Simulation summary

HSE06 predicts that the point defect Hᵢ in periclase (MgO) (charge 0, spin 1/2, about Td symmetry, nucleus: Mg with 6 O at 2.06 to 2.11 Å, 3.51 Å from the atom with the most spin, mean of 12 alike) (remark: this charge is never the stable one; the isotropic part lacks core polarization) has an isotropic ²⁵Mg hyperfine coupling a of -0.59 MHz and an axial ²⁵Mg hyperfine coupling b (A∥ = a + 2b) of -0.15 MHz.